iridium palladium boride (IrPd3B2) (space group C2/m) by r2SCAN meta-GGA -> V/N 12.7 A^3/atom